Compound & Symmetry & Method & Remark & Energy of mixing ΔE_mix (reference states: PbCd3Zn2Se6 and PbMg3Zn2Se6, both in space group Cm) [meV/atom] \\
\hline
Zn2Cd2MgPbSe6 & Cm, No. 8 & r²SCAN & doubtful: the cell and its end members may not have kept one structure & -2.002 \\